Calculated properties

r2SCAN+rVV10 run on clean Ru(0001) surface, gain peak (mostly the C-H stretch of CH bonded to two C and Ru) in the infrared difference spectrum (after less before, reacting groups only, field normal to the surface, 20 cm-1 line width) of the step Cu(acac)2 → Cu(acac)* + acac*, slab model with a cell area of 1.0 nm² (remark: not checked against measurements; the product may have lower forms) finished: infrared intensity gained (per cell, as that of one line of the same height) = 2.5 km/mol